Computed values

[optPBE-vdW] SrAgZn2In(100) (space group Imm2), film thickness 6.5 Å: work function = 3.59 eV